Computed values

When Ta (tantalum metal) (Im-3m) ((001)[100] shear loading, all other σij = 0) is calculated with RPBE, the Cauchy shear stress at 21% shear strain is 12.7 GPa, the Cauchy shear stress at 21.9% shear strain is 13.0 GPa and the Cauchy shear stress at 22.3% shear strain is 13.0 GPa.
When an isolated pair of neutral Sc and Cr atoms (lowest electronic state found, positive if the Cr end is positive) is calculated with scalar-relativistic r²SCAN, the dipole at 0.5 Å internuclear separation is 1.93 D, the dipole at 0.6 Å internuclear separation is -2.96 D, the dipole at 0.7 Å internuclear separation is -3.10 D, the dipole at 0.8 Å internuclear separation is -0.70 D, the dipole at 0.9 Å internuclear separation is 0.79 D and the dipole at 1 Å internuclear separation is 0.84 D.